[hybrid DFT (HSE06)] Bi4V2O11 (space group P21/c): assured DOS mass m_d* for electrons from HSE06 = 1.09 m0, smallest vertical energy difference, up to 5 eV, between the electron band and the next band near the conduction band edge in HSE06 = 0.05 eV